Simulation summary

compound; space group; system; theory; remark; result; measured
L12 Ag3In; -; -; vdW-DF-C09; -; "density of electronic states g(E) within roughly 0.2 eV on either side of the Fermi level 0.290 states/eV per atom; Fermi velocity averaged over the Fermi surface 12.54 10⁵ m/s"; -
Pt2CuAl; P4/mmm; -; LDA (VWN); -; "density of electronic states g(E) within roughly 0.2 eV on either side of the Fermi level 0.190 states/eV per atom; Fermi velocity averaged over the Fermi surface 6.254 10⁵ m/s"; -
AlVC2; R-3m; lattice parameters set to AlNbC2 values; GGA-PBE; -; "density of electronic states g(E) within roughly 0.2 eV on either side of the Fermi level 0.305 states/eV per atom; Fermi velocity averaged over the Fermi surface 4.368 10⁵ m/s"; -
C15 CaPd2; Fd-3m; -; GGA-PBEsol; -; "density of electronic states g(E) within roughly 0.2 eV on either side of the Fermi level 0.570 states/eV per atom; direction-averaged Drude plasma frequency 4.070 eV; orientation-averaged ρλ product 13.19 10⁻¹⁶ Ω m²"; -
C15 HfZn2; Fd-3m; +0.8% biaxial strain in the (001) plane; GGA-PBE; -; density of electronic states g(E) within roughly 0.2 eV on either side of the Fermi level 1.123 states/eV per atom; -
TaMoN; P4/nmm; -; LDA; -; density of electronic states g(E) within roughly 0.2 eV on either side of the Fermi level 0.249 states/eV per atom; -
LaVBN; P4/nmm; -; r²SCAN; -; "density of electronic states g(E) within roughly 0.2 eV on either side of the Fermi level 0.437 states/eV per atom; spin polarization near the Fermi level -27.70 %; maximum spin magnetic moment on a single atom 0.792 μB"; -
LaAuGe; P6_3mc; +1.6% [0001] uniaxial strain, lateral dimensions fixed; r²SCAN; doubtful; density of electronic states g(E) within roughly 0.2 eV on either side of the Fermi level 0.236 states/eV per atom; -
TaNb2; Fd-3m; on the lattice of TaV2; GGA-PBEsol; -; "density of electronic states g(E) within roughly 0.2 eV on either side of the Fermi level 0.534 states/eV per atom; direction-averaged Drude plasma frequency 5.321 eV; orientation-averaged ρλ product 11.14 10⁻¹⁶ Ω m²"; -
Au; -; -; LDA; -; "density of electronic states g(E) within roughly 0.2 eV on either side of the Fermi level 0.280 states/eV per atom; Fermi velocity averaged over the Fermi surface 13.46 10⁵ m/s; direction-averaged Drude plasma frequency 9.044 eV; orientation-averaged ρλ product 8.228 10⁻¹⁶ Ω m²"; plasma energy = 9 eV (approximate, Drude plasma energy)
CaRh2Ge2; I4/mmm; lattice parameters set to CaRh2Si2 values; WC; -; density of electronic states g(E) within roughly 0.2 eV on either side of the Fermi level 0.312 states/eV per atom; -
NiCuSn; I4mm; on the lattice of NiCuAl; BLYP; -; "density of electronic states g(E) within roughly 0.2 eV on either side of the Fermi level 0.336 states/eV per atom; Fermi velocity averaged over the Fermi surface 7.257 10⁵ m/s"; -
infinite-layer CaCuO2; -; at 5 gigapascals; r²SCAN; -; "density of electronic states g(E) within roughly 0.2 eV on either side of the Fermi level 0.169 states/eV per atom; Fermi velocity averaged over the Fermi surface 6.881 10⁵ m/s; direction-averaged Drude plasma frequency 4.445 eV; Drude ħω_p (ab-plane component) 5.425 eV; intraband plasma energy for polarisation parallel to the c axis 0.633 eV; orientation-averaged ρλ product 17.95 10⁻¹⁶ Ω m²"; -
ordered Mo0.125W0.875; Im-3m; -; GGA-PBEsol; -; density of electronic states g(E) within roughly 0.2 eV on either side of the Fermi level 0.473 states/eV per atom; -
D022 TaAl3; I4/mmm; -; PW91; -; "density of electronic states g(E) within roughly 0.2 eV on either side of the Fermi level 0.152 states/eV per atom; Fermi velocity averaged over the Fermi surface 3.461 10⁵ m/s"; -
beta-brass (CuZn); -; at 4 gigapascals; GGA-PBEsol; -; "density of electronic states g(E) within roughly 0.2 eV on either side of the Fermi level 0.241 states/eV per atom; Fermi velocity averaged over the Fermi surface 13.55 10⁵ m/s; direction-averaged Drude plasma frequency 9.836 eV; orientation-averaged ρλ product 6.937 10⁻¹⁶ Ω m²"; -